Crystal; System; Functional; Remark; Result
reactant complex (RC) of the protolysis RhCl3(g) + CH3OH(g) → Rh(CH3O)Cl2(g) + HCl(g); in the singlet electronic state; ωB97X-D3(BJ); a ground state's spin is unsure; ΔS(298 K, 1 bar) relative to separated reactants -155.4 J/(mol K)
intermediate in the gas-phase ligand-exchange reaction ScCl3 + AlH(CH3)2 → ScHCl2 + Al(CH3)2Cl; spin singlet, original and newly formed bonds coexisting; ωB97X-D3(BJ); -; "ΔS(298 K, 1 bar) relative to separated reactants -165.6 J/(mol K); length of the additional Sc-Al bond between the two reactants 3.02 Å; Mayer bond index of the additional Sc–Al bond joining the two reactants 0.19; Hirshfeld partial charge summed over the first reactant's atoms -0.01 e"
the reactant complex of the gas-phase reaction MoOF4 + B(OH)(OSiH3)2 → MoO(OB(OSiH3)2)F3 + HF; "singlet; second reactant: a molecular model of boron's hydroxyl; surface modeled: silica"; ωB97X-D3(BJ); -; "ΔS(298 K, 1 bar) relative to separated reactants -164.0 J/(mol K); Hirshfeld partial charge summed over the first reactant's atoms -0.10 e"
product complex for the gas-phase abstraction reaction AlH(CH3)2 + O → Al(CH3)2 + OH; 2S+1 = 3; ωB97X-D3(BJ); -; "ΔS(298 K, 1 bar) relative to separated reactants -96.1 J/(mol K); length of the additional Al-O bond between the two reactants 1.72 Å; Mayer bond index of the additional Al–O bond joining the two reactants 1.15; Hirshfeld partial charge summed over the first reactant's atoms 0.42 e; excess of spin-up over spin-down electrons on the first reactant's atoms 1.91"
reactant complex of the gas-phase abstraction Cu(iPr-amd) + Cl → Cu(CH3CH(CH2)NC(CH3)NCH(CH3)CH3) + HCl; "doublet; iPr-amd: N,N'-diisopropylacetamidinate"; ωB97X-D3(BJ); -; "ΔS(298 K, 1 bar) relative to separated reactants -118.9 J/(mol K); length of the additional Cu-Cl bond between the two reactants 2.12 Å; Mayer bond index of the additional Cu–Cl bond joining the two reactants 0.98; Hirshfeld partial charge summed over the first reactant's atoms 0.43 e; excess of spin-up over spin-down electrons on the first reactant's atoms 0.93"
the reactant complex of the gas-phase oxidative addition MoCl4 + H2O → MoH(OH)Cl4; triplet; ωB97X-D3(BJ); -; "ΔS(298 K, 1 bar) relative to separated reactants -127.7 J/(mol K); Hirshfeld partial charge summed over the first reactant's atoms -0.18 e; excess of spin-up over spin-down electrons on the first reactant's atoms 1.97"
product-side complex on the gas-phase ligand-exchange pathway from MoF5 + SiH2Cl2 to MoClF4 + SiH2ClF; total electron spin 1/2; ωB97X-D3(BJ); -; "ΔS(298 K, 1 bar) relative to separated reactants -165.3 J/(mol K); Hirshfeld partial charge summed over the first reactant's atoms -0.03 e; excess of spin-up over spin-down electrons on the first reactant's atoms 0.93"
gas-phase MoOCl4 + BCl3 → Mo(BCl2O)Cl5 addition intermediate; spin singlet, original and newly formed bonds coexisting; ωB97X-D3(BJ); -; "ΔS(298 K, 1 bar) relative to separated reactants -175.7 J/(mol K); Hirshfeld partial charge summed over the first reactant's atoms 0.16 e"
pre-reaction complex of the gas-phase insertion RuCl2(CO)3 + SiH2 → Ru(SiH2Cl)Cl(CO)3; in the singlet electronic state; ωB97X-D3(BJ); -; "ΔS(298 K, 1 bar) relative to separated reactants -166.1 J/(mol K); length of the additional Ru-H bond between the two reactants 1.72 Å; Mayer bond index of the additional Ru–H bond joining the two reactants 0.49; Hirshfeld partial charge summed over the first reactant's atoms 0.07 e"
gas-phase MoOF4 + BCl3 → Mo(BCl2O)ClF4 addition intermediate; spin singlet, original and newly formed bonds coexisting; ωB97X-D3(BJ); -; "ΔS(298 K, 1 bar) relative to separated reactants -168.0 J/(mol K); Hirshfeld partial charge summed over the first reactant's atoms 0.10 e"
reactant complex (RC) of the protolysis IrCl(CO)3(g) + HCOOH(g) → Ir(HCOO)(CO)3(g) + HCl(g); in the singlet electronic state; ωB97X-D3(BJ); -; "ΔS(298 K, 1 bar) relative to separated reactants -142.6 J/(mol K); Hirshfeld partial charge summed over the first reactant's atoms 0.06 e"
the reactant complex of the gas-phase abstraction ZrF4 + SiH3 → ZrF3 + SiH3F; doublet; ωB97X-D3(BJ); -; "ΔS(298 K, 1 bar) relative to separated reactants -114.9 J/(mol K); length of the additional Zr-Si bond between the two reactants 3.23 Å; Mayer bond index of the additional Zr–Si bond joining the two reactants 0.19; Hirshfeld partial charge summed over the first reactant's atoms -0.15 e; excess of spin-up over spin-down electrons on the first reactant's atoms 0.23"